Calculated properties

DFT-r2SCAN gives Cd3HgSe3S (#6) (remark: doubtful: it includes the strain energy of another functional's geometry) a ΔE_mix vs. Pm Cd3HgSe4 and Pm Cd3HgS4 of -0.702 meV/atom.